[revPBE] cubic HfS2 (Pa-3, #205) (remark: doubtful: it includes the strain energy of another functional's geometry): total energy relative to the octahedrally coordinated 1T polytype = 282.1 meV atom⁻¹
[TPSS] 2H-VSe2 (remark: doubtful: it includes the strain energy of another functional's geometry): total energy relative to the octahedrally coordinated 1T polytype = -17.13 meV atom⁻¹
[MACE-MPA-0 (machine-learned potential)] cubic CrSe2 (Pa-3, #205) (remark: doubtful: it includes the strain energy of another functional's geometry): total energy relative to the octahedrally coordinated 1T polytype = 52.97 meV atom⁻¹
[r2SCAN] cubic NbTe2 (Pa-3, #205) (remark: doubtful: it includes the strain energy of another functional's geometry): total energy relative to the octahedrally coordinated 1T polytype = 343.5 meV atom⁻¹
[PET-MAD-S 1.6+D3(BJ) (machine-learned potential)] tetragonal SnS2 (I-42d, #122): total energy relative to the octahedrally coordinated 1T polytype = 101.9 meV atom⁻¹
[LDA] cubic HfSe2 (Pa-3, #205) (remark: doubtful: it includes the strain energy of another functional's geometry): total energy relative to the octahedrally coordinated 1T polytype = 294.2 meV atom⁻¹
[LDA] orthorhombic MgCl2 (Cmcm, #63) (remark: doubtful: it includes the strain energy of another functional's geometry): total energy relative to the octahedrally coordinated 1T polytype = 230.7 meV atom⁻¹